First-principles data

Within GGA-PBEsol, Ba₄SbTe₂Cl (I4/mmm, no. 139) (remark: without LO-TO splitting) is found to have an ω_max(Γ) of 113 cm-1.

Within N12, Ga₃PAs₂ (Pmm2, no. 25) is found to have a theoretical energy band gap of 0.97 eV.

RaS2 (C2/c) (+1.6% biaxial strain in the (001) plane) was studied in r²SCAN (remark: without LO-TO splitting), where its ω_max(Γ) equals 473 cm-1.

Within r²SCAN, SnPbGe₂ (Pmc2₁, no. 26) ((001) plane strained biaxially by +1.6%) (remark: without LO-TO splitting) is found to have an ω_max(Γ) of 218 cm-1.